DFT results

At the r2SCAN+rVV10 level, a t-Hf0.5Zr0.5O2 (100) slab in vacuum (P42/nmc, 8 cation layers) (indexed on a 3.6 × 3.6 × 5.2 Å cell, Hf and Zr in alternate planes, in-plane lattice relaxed, with areas as cut, bare) (remark: not checked against measurements; the film left that phase as it relaxed, and what it became depends on the search) shows a lower principal in-plane strain from the bulk's lattice (positive if tensile) of -5.58 %, a higher principal in-plane strain from the bulk's lattice (positive if tensile) of 4.08 % and an energy gained by relaxing the in-plane lattice of 126.7 meV per cation.